Simulation summary

| Formula | Symmetry | System | Theory | Remark | Result |
|---|---|---|---|---|---|
| europium(II) molybdate (EuMoO₄) | I4₁/a, No. 88 | - | r2SCAN+SOC | - | total magnetic moment per atom 1.16 μB/atom |
| Al₅Si | P6̄2m, No. 189 | - | DFT-HSE06 | - | near-Fermi-level density of states (DOS, window half-width ≈ 0.2 eV) 0.397 states/eV per atom |
| AuBi₃Ca₄ | P4/mmm, No. 123 | Ag(Au) center, 1 out of 4 | PET-OMat-S (machine-learned potential) | - | substitution energy 0.90 eV |
| OSc₂Sn₂Ti₂ | I4/mmm, No. 139 | V(O)[0] center, 35-atom cell, μ_i = μ_i(pure element) | BEEF-vdW | doubtful: it includes the strain energy of another functional's geometry | energy of formation 5.21 eV |
| Ga₂S₂Te₂Zn | P1, No. 1 | V(S)[0] center (site 2 of 2), 35-atom cell, μ_i = μ_i(pure element) | DFT-PBEsol | - | energy of formation 2.53 eV |
| CGeSi₆ | R3m, No. 160 | Ga(Ge) center, 1 out of 4 | DFT-PBEsol | - | near-Fermi-level density of states (DOS, window half-width ≈ 0.4 eV) 0.123 states/eV per atom |
| Fe₁₃Ge₃ | Pm3̄m, No. 221 | Be(Fe) center (site 1 of 4), 1 out of 26 | rMS-RPBEl | - | near-Fermi-level density of states (DOS, window half-width ≈ 0.4 eV) 0.796 states/eV per atom; spin polarization around the Fermi energy -41.86 %; net spin magnetic moment per cell 58.58 μB; highest spin moment of any atom 2.733 μB |
| CaCuBi | P63mc | (10-10) surface, 4.0 Å film | DFT-PBEsol | - | mean distance to the closest neighbouring atom 2.662 Å; film thickness measured between the outermost atomic centers 2.779 Å; closest atom–atom distance 2.528 Å |
| Al2BiSbO8 | Cmmm | neutral Sb-on-Al antisite, 24-atom cell, from the pure elements | DFT-r2SCAN | - | energy of formation 5.42 eV |
| ordered ScP₀.₅As₀.₅ | R3̄m, No. 166 | V(P)[0] center, 28-atom supercell | HISS | - | near-Fermi-level density of states (DOS, window half-width ≈ 0.4 eV) 0.130 states/eV per atom |
| C₂Ta₃ | R3̄m, No. 166 | Zr(Ta) center (6-fold site), 1 out of 21 | r2SCAN-L | - | near-Fermi-level density of states (DOS, window half-width ≈ 0.4 eV) 0.319 states/eV per atom |
| (110) rock-salt plutonium bismuthide surface | - | 13.4 Å thin film | DFT (LDA) | not the ground state | near-Fermi-level density of states (DOS, window half-width ≈ 0.2 eV) 5.647 states/eV per atom; spin polarization around the Fermi energy 94.48 %; highest spin moment of any atom 5.296 μB |
| Al2B5N7 | R3m | C substituting for N (site 4 of 7), 3.57% C | DFT-r2SCAN | doubtful | net spin magnetic moment per cell 0.197 μB; highest spin moment of any atom 0.021 μB |
| H₄KMgRb | I4mm, No. 107 | V(Mg)[0] center, 63-atom supercell | TASK | - | theoretical width of the largest electronic gap close to E_F 5.764 eV; theoretical gap between the highest occupied and lowest unoccupied levels 0.000 eV |
| Fe₂Pd₇ | Fmmm, No. 69 | Hᵢ[0] center, supercell of 27 atoms, under iron-rich conditions | DFT-PBEsol | - | energy of formation -0.10 eV |
| Al₃Ru₈Ti₅ | P2/m, No. 10 | V(Ti)[0] center (next to 1 Al, 8 Ru and 5 Ti), 32-atom cell, μ_i = μ_i(pure element) | DFT-r2SCAN | - | energy of formation 5.24 eV |